Computed values

compound, space group, case, measured, theory, remark, result
MnBiF6, Cmme, -, -, r2SCAN, -, largest single-site spin moment (m_max) 3.770 Bohr magnetons
AlFeBi2O6, R3, under biaxial strain of +2% in the (0001) plane, -, PBE+U, not the ground state, largest single-site spin moment (m_max) 4.339 Bohr magnetons
VSnS4, P3m1, -, -, HSE06, -, largest single-site spin moment (m_max) 1.343 Bohr magnetons
VTa2Zn2O8, C2/c, -, -, r2SCAN, -, largest single-site spin moment (m_max) 2.560 Bohr magnetons
NiVAsO6, Cc, -, -, PBEsol, -, largest single-site spin moment (m_max) 1.496 Bohr magnetons
Ru2LaKO6, I-42m, under biaxial strain of +1.5% in the (001) plane, -, HSE06, -, largest single-site spin moment (m_max) 1.401 Bohr magnetons
V3S4Se2, P-3m1, fixed Sn3S4Se2 cell, -, HSE06, -, largest single-site spin moment (m_max) 1.708 Bohr magnetons
corundum vanadium sesquioxide, R-3c, uniaxial [0001] strain of -1.2%, unstrained V2O3 (R-3c): ordered moment = 1.2 μB (for V), PBEsol, -, largest single-site spin moment (m_max) 0.796 Bohr magnetons; energy difference ΔE with respect to the unstrained lattice 1.179 meV/atom; uniaxial tensile stress (negative in compression) -3.197 GPa